Calculated properties

Q: What does r²SCAN+rVV10//rev-vdW-DF2 give for the reaction Co(tmeda)Cl2* + Al(N(CH3)2)2* → Co(tmeda)Cl* + Al(N(CH3)2)2Cl* on Al/Co-terminated CoAl(110) (tmeda: tetramethylethylenediamine) (remark: this method puts whole depositions too far uphill; the energy of spin polarization is rev-vdW-DF2's; the slab's lower magnetic state isn't used)?
A: The reaction energy with each species adsorbed separately is -1.06 eV.

Task: estimate the optB88-vdW//rev-vdW-DF2 result for the conversion of Ta(CH<sub>3</sub>CH(CH<sub>2</sub>)CH<sub>3</sub>)Br<sub>4</sub> to Ta(CH<sub>3</sub>C(CH<sub>2</sub>)CH<sub>3</sub>)Br<sub>4</sub> + H (all species adsorbed) on the Al termination of Al<sub>3</sub>Ta(110) (remark: this method puts whole depositions too far uphill).
Answer: reaction energy with each species adsorbed separately 0.51 eV

Q: What does r²SCAN+rVV10//rev-vdW-DF2 give for decomposition of adsorbed CCHCHCCCO to adsorbed CCHCHCC and adsorbed CO on the Ir(211) surface (remark: not checked against measurements)?
A: The reaction energy with each species adsorbed separately is -1.53 eV.

Task: estimate the r²SCAN+rVV10//rev-vdW-DF2 result for the reaction Al(N(CH3)2)(C2H5)* → Al(N(CH3)2)* + C2H5* on Al/Sc-terminated Al3Sc(111) (remark: this method puts whole depositions too far uphill).
Answer: reaction energy with each species adsorbed separately 0.45 eV

Task: estimate the optB88-vdW//rev-vdW-DF2 result for the breakup of surface-bound SiFI₃ into surface-bound SiI₃ and F fragments on (021)-oriented, Si-terminated C49 TiSi₂ (crystal axes chosen so that a < c < b) (remark: not checked against measurements; the surface itself rearranges; an adsorbate has partly split).
Answer: reaction energy with each species adsorbed separately -0.87 eV

Q: What does rev-vdW-DF2//r²SCAN+rVV10 give for the etch step *TaCl3 + *Cl → TaCl4(g) (the Ta is an adatom, and takes Cl from the terrace) on Ta(110) with 4.9 Cl/nm² on the terrace (1.23 nm² cell) (remark: not checked against measurements)?
A: The ΔE<sub>reaction</sub> (product adsorbed, most stable form found) is 0.20 eV.

Q: What does PBE0-D3(BJ) on r²SCAN+rVV10 geometries give for the reaction Si-O + H2 → Si-H + H-O of one molecule with one Si-O bond in P-doped silica glass (PSG, atomic P/Si = 1/8, Si<sub>32</sub>P<sub>4</sub>O<sub>74</sub> supercell) (at one 1.63 Å bond picked as typical, with the attacked Si bonded to 4 O, and the leaving O to 2 Si at an angle of 130° to the bond) (remark: the same calculation in r2SCAN+rVV10 missed its lab check on reaction energies; the glass is a bond-switching model)?
A: The product-state energy with the free molecule plus empty glass as the zero of energy (negative = more stable) is 1.35 eV.

Q: What does r²SCAN+rVV10//rev-vdW-DF2 give for decomposition of adsorbed SiCl<sub>3</sub>CH<sub>2</sub>CHCH<sub>2</sub> to adsorbed CH<sub>2</sub>CHCH<sub>2</sub> and adsorbed SiCl<sub>3</sub> on Ni/Si-terminated NiSi(111) (remark: not checked against measurements)?
A: The reaction energy with each species adsorbed separately is -1.12 eV.

Q: What does optB88-vdW//rev-vdW-DF2 give for Cl atom transfer from adsorbed SiCl<sub>3</sub>I to the Si-terminated TaSi<sub>2</sub>(10-12) surface, leaving SiCl<sub>2</sub>I* (remark: not checked against measurements)?
A: The reaction energy with each species adsorbed separately is -1.19 eV.

Task: estimate the HSE06-D3(BJ)//r²SCAN+rVV10 result for the reaction O-H* + Hf(NMe2)4 → O-Hf(NMe2)3* + HNMe2 (Hf(NMe2)4 = tetrakis(dimethylamido)hafnium) on OH-terminated amorphous InGaZnO<sub>4</sub> (6.9 OH nm⁻²) (1.16 nm² cell) (remark: not checked against measurements; one patch of a glass that a learned potential made; the slab has a lower form).
Answer: adsorbed-product state energy with respect to the isolated reactants -2.88 eV, overall reaction energy, separated reactants to separated products -2.06 eV, ΔE<sub>rxn</sub> (separated reactants → separated products, surface annealed) -2.15 eV and reaction energy for desorption of the gaseous product 0.82 eV

Q: What does rev-vdW-DF2//r²SCAN+rVV10 give for the reaction Si-H* + PH3 → Si-PH2* + H2 on Si(100)-(2×1), with one H on each dimer atom (1.18 nm² cell) (remark: not checked against measurements)?
A: The adsorbed-product state energy with respect to the isolated reactants is -0.35 eV, the overall reaction energy, separated reactants to separated products is -0.31 eV and the reaction energy for desorption of the gaseous product is 0.04 eV.

Task: estimate the r²SCAN+rVV10//rev-vdW-DF2 result for Co–CH<sub>3</sub>CH(CH<sub>3</sub>)NCHCNCH(CH<sub>3</sub>)CH<sub>3</sub> bond cleavage, Co(CH<sub>3</sub>CH(CH<sub>3</sub>)NCHCNCH(CH<sub>3</sub>)CH<sub>3</sub>)* → Co* + CH<sub>3</sub>CH(CH<sub>3</sub>)NCHCNCH(CH<sub>3</sub>)CH<sub>3</sub>*, on Co/Si-terminated CoSi (100) (remark: this method puts whole depositions too far uphill; the energy of spin polarization is rev-vdW-DF2's; the slab's lower magnetic state isn't used).
Answer: reaction energy with each species adsorbed separately 0.74 eV

Q: What does optB88-vdW//r²SCAN+rVV10 give for the reaction MoO2Cl2 → MoO2Cl2* (between the inhibitors) at a full inhibitor layer of butylamine (bound by BuNH2 → C4H10N* + ½ H2; 5.6 per nm²) on pristine (100) surface of TiN (1.78 nm² cell) (remark: not checked against measurements)?
A: The adsorbed-product state energy with respect to the isolated reactants is -2.72 eV.

Task: estimate the rev-vdW-DF2 result for CH<sub>2</sub>NH<sub>2</sub>* dissociation to CHNH<sub>2</sub>* + H* at the (0001) surface of ruthenium (remark: not checked against measurements).
Answer: reaction energy with each species adsorbed separately -0.24 eV

Q: What does r²SCAN+rVV10//rev-vdW-DF2 give for the reaction Pt(Cp)* + H* → Pt* + CpH* on Si-terminated PtSi(011) (axes b < a < c) (remark: this method puts whole depositions too far uphill)?
A: The reaction energy with each species adsorbed separately is 0.18 eV.

Task: estimate the r²SCAN+rVV10//rev-vdW-DF2 result for the reaction Mo(CH2CHCH2)Cp(CO)* → Mo(CH2CHCH2)(Cp)* + CO* on Mo(111) (remark: this method puts whole depositions too far uphill).
Answer: reaction energy with each species adsorbed separately -0.20 eV